HSE06+BSE gives MgSO4 (F-43m) a binding energy of the first direct exciton of 1.982 eV and a RI at 589 nm (incl. excitons) of 1.440. Experiment gives MgSO4 (phase not stated) a refractive index of 1.56 (293 K). hybrid DFT (HSE06) gives GdRbO2 (R-3m) a calculated energy gap of 1.9 eV. Stillinger-Weber (force field) gives Hg8SSe7 (P3m1) a lowest ω_opt(Γ) (< 0 if imaginary) of 17.00 cm^-1. DFT (r2SCAN) gives Y2Co3Al (R-3m) a formation energy of -0.1 eV/atom. DFT-PBEsol gives ZrRhPt (P63/mmc) (at the lattice parameters of TiRhPt) a 300 K lattice-scattering resistivity in the basal plane of 29.09 μΩ·cm, a phonon-limited resistivity along the c axis at 300 K of 22.47 μΩ·cm, an EPC constant λ of 0.385 and an electronic mean free path at T = 300 K of 6.917 nm. LMBJ gives BaAs2P (C2/m) a calculated minimum vertical band gap of 1.349 eV. DD-RSH-CAM gives LaLuSe3 (Pnma) a calculated energy gap of 3.1 eV. r2SCAN+D3(BJ)+SOC predicts that RbTaSI4 (C2) has a direction-averaged hole mass mh (harmonic mean) of 1.224 m₀.